| compound | case | theory | remark | energy of the adsorbed products relative to the separated reactants [eV] |
|---|---|---|---|---|
| wurtzite CoO(0001) with 5.7 bridging OH per nm² (a model of cobalt's native oxide) | reaction O-[C6H11]* + MoCl5 → O-MoCl4* + [C6H11]Cl* at a full inhibitor layer of 3-hexyne (bound by hexyne + H* → C6H11*; 2.8 per nm²), less one molecule per cell,, 1.40 nm² cell | HSE06-D3(BJ)//r2SCAN+rVV10 | not checked against measurements; other bonds change too | -2.61 |
| bare Ru(0001) slab | reaction Hf(NMe2)4 → C8H23HfN4* + H* (by C-H scission; Hf(NMe2)4 = tetrakis(dimethylamido)hafnium) at a full inhibitor layer of 1,3-diisopropylimidazol-2-ylidene (bound by IiPr → C9H15N2* + ½ H2; 1.9 per nm²), in-plane cell area 1.57 nm² | r2SCAN+rVV10 | not checked against measurements; a product has no bond to the surface, and might desorb | -0.13 |